SiH8 in I-4m2, No. 119, at 2 GPa; vdW-DF-C09 (remark: doubtful); effective mass of electrons: 0.61 m_e
Cd2ZnSSe2 in Cmc21, No. 36, -1.2% [100] uniaxial strain; r2SCAN meta-GGA; effective mass of electrons: 0.13 m_e